Calculated properties

We ran r²SCAN+rVV10 on acetylacetone (enol) adsorbed on hydroxylated monoclinic HfO2(-111), with 2.3 terminal OH and 2.3 bridging OH per nm² (0.76 intact molecules per nm²) (remark: at best metastable, as a reacted form is lower in r2SCAN+rVV10; a bond of the surface opens) and found that its shortest bond length between an O atom of the adsorbate and an Hf atom of the surface is 2.09 Å, its shortest bond length between an C atom of the adsorbate and an O atom of the surface is 1.40 Å, its largest C-O bond length change upon adsorption is 0.169 Å, its largest change in C-C bond length on adsorption is 0.137 Å and its largest O-H bond length change upon adsorption is -0.048 Å.